Calculated properties

crystal  space group  method  result  experiment
Th3SiS8  I-42m  hybrid DFT (HSE06)  calculated lowest direct bandgap 3.02 eV; calculated Eg (with SOC) 2.88 eV  -
ZnCu2SiTe3S  Cm  hybrid DFT (HSE06)  calculated lowest direct bandgap 1.26 eV; calculated Eg (with SOC) 1.01 eV  -
BiBaO3  P2_1/c  hybrid DFT (HSE06)  calculated lowest direct bandgap 1.58 eV  -
Lu2S3  Fddd  r2SCAN+rVV10  calculated lowest direct bandgap 1.95 eV  -
Ga2P2HCl  Pmn2_1  hybrid DFT (HSE06)  calculated lowest direct bandgap 2.84 eV; calculated Eg (with SOC) 2.84 eV  -
CdMg2SeS2  Cmc2_1  HSEsol  calculated lowest direct bandgap 3.34 eV; calculated Eg (with SOC) 3.27 eV; ρ_calc 3.49 g/cm³; formation energy with respect to competing phases 61 meV atom⁻¹  -
MgF2  P-31m  HSEsol  calculated lowest direct bandgap 9.43 eV; ρ_calc 3.28 g/cm³; formation energy with respect to competing phases 41 meV atom⁻¹  MgF2 (P42/mnm): optical gap 11.8 eV (single crystal); MgF2 (sellaite, P42/mnm): density 3.15 g/cm³ (298 K)
AcKTe2  Fd-3m  hybrid DFT (HSE06)  calculated lowest direct bandgap 2.41 eV; calculated Eg (with SOC) 2.12 eV  -
SrSiP2  P4_12_12  hybrid DFT (HSE06)  calculated lowest direct bandgap 1.74 eV  -
La3SiPI2  P2_1/m  hybrid DFT (HSE06)  calculated lowest direct bandgap 0.13 eV; calculated Eg (with SOC) 0.12 eV  -
MnSn4O24P5  P1  hybrid DFT (HSE06)  calculated lowest direct bandgap 1.71 eV; calculated Eg (with SOC) 1.69 eV  -
Cs3OPF6  P4/mbm  hybrid DFT (HSE06)  calculated lowest direct bandgap 2.08 eV  -